Task: estimate the HSE06 hybrid DFT result for Ti9Zn3C2N (P-3m1).
Answer: calculated band gap 0.0 eV